Within r2SCAN meta-GGA, Ag2AlBO4 (space group I-4) (at 300 K) is found to have a κph of 2.8 W/m·K, a lattice contribution to thermal conductivity in the isotopically pure limit of 2.8 W/m·K, a κL at 100 nm grain size of 2.4 W/m·K, a lattice heat diffusivity of 1.0 mm²/s, a heat capacity at constant volume (Cv) of 2.65 MJ/(m³ K) and a heat-capacity-weighted anharmonic linewidth (% of frequency) of 3.4.

trigonal GeSb4S7 (space group P-3m1) was studied in r2SCAN+rVV10, where its bulk modulus B equals 34 GPa.